Computed values

DFT-r2SCAN gives Cd on Al's site in wurtzite AlN (P63mc) (charge -1) a shortest Cd–N distance around Cd (×3) of 2.17 Å, a radial force constant kr between Cd and each of its 3 nearest N neighbours of 7.9 eV/Å², a distance between Cd and its 4th closest N neighbour of 2.19 Å and a k_stretch(Cd–N) for the 4th nearest N of 6.8 eV/Å².